formula & space group & method & result \\
\hline
Ca$_3$O$_6$Ru & R-3 & r²SCAN & second-order elastic constant C$_{15}$ 8.8 GPa \\
NiPt$_8$W$_2$ & C2/m & r²SCAN & second-order elastic constant C$_{46}$ -2.9 GPa \\
AgMnZn & P4/nmm & r²SCAN & second-order elastic constant C$_{11}$ 144 GPa; second-order elastic constant C$_{12}$ 53.3 GPa; second-order elastic constant C$_{13}$ 90.3 GPa; second-order elastic constant C$_{33}$ 95.8 GPa; second-order elastic constant C$_{44}$ 66.2 GPa; second-order elastic constant C$_{66}$ 37.0 GPa \\
Chevrel-phase Mo$_3$S$_4$ & - & r²SCAN & second-order elastic constant C$_{11}$ 109 GPa; second-order elastic constant C$_{12}$ 46.3 GPa; second-order elastic constant C$_{13}$ 55.4 GPa; second-order elastic constant C$_{33}$ 104 GPa; second-order elastic constant C$_{44}$ 35.7 GPa; second-order elastic constant C$_{14}$ 13.0 GPa \\